Interstitial N in c-BP (in the q = -1 charge state) was studied in HSE06 hybrid DFT (remark: from a small supercell, whose images affect the defect strongly; rough, as an atom is too loosely held to be harmonic), where its radial force constant of the shortest N–B pair equals 33.2 eV/Å², its radial force constant of the shortest N–P pair equals 39.8 eV/Å², its N–P stretching force constant for the 2nd nearest P atom equals 0.6 eV/Å² and its N–B stretching force constant for the 2nd nearest B atom equals 2.9 eV/Å².